{"formula": "tetragonal Fe₂Co₃Cu₃", "sg": "P4̄m2, No. 115", "xc": "revTPSS", "N(E) within ~0.2 eV of E_F [states/eV per atom]": 0.658, "spin polarization ratio near the Fermi energy [%]": -53.56, "maximum atom-resolved spin moment [μB]": 2.772}